Compound & Symmetry & System & experiment & Method & Remark & VBM depth below vacuum [eV] \\
\hline
α-stannous oxide & - & two-dimensional (2D) nanosheet, 2-layer stack & SnO (P4/nmm): ionisation energy 4.65 eV (film, p-type, measured in air, photoelectron spectroscopy in air) & LDA & - & 4.8 \\
WSTe & Cm & sheet, 2 layers & - & r2SCAN+D3(BJ)-ATM & doubtful & 5.4 \\
stannic oxide & - & (100) slab, ca. 7 Å thick & - & LDA & - & 8.3 \\
AlP & R-3m & (0001) surface, 6.6 Å film & - & HSE06 & - & 6.1 \\
(10$\bar{1}$0) aluminium sulfide surface & R$\bar{3}$c & d$_{slab}$ = 3.5 Å & - & HSE06 & - & 7.0 \\
SnHfO3 & - & sheet & - & PBEsol & - & 5.5 \\
Sc$_2$Se$_2$Te & - & neutral Se-site vacancy (6-fold site) in a sheet, 35-atom simulation cell & - & PBEsol & doubtful & 5.3 \\
GeSe2 & Fdd2 & (010) surface, 21.3 Å film & - & LDA & - & 6.0 \\
(110) fergusonite yttrium niobate surface & - & d$_{slab}$ = 4.8 Å & - & optB88-vdW & - & 6.3 \\
(001) cubic titanium(IV) sulfide surface & Fd$\bar{3}$m & d$_{slab}$ = 9.8 Å & - & PBEsol & - & 6.0 \\
(010) CdSSeZn surface & Pmc2$_1$ & d$_{slab}$ = 14.1 Å & - & PBEsol & - & 5.7 \\
lead(II) selenide & - & (001) slab, thickness of about 9 Å, with substitution of the outermost Pb by Sr & - & WC & - & 4.0 \\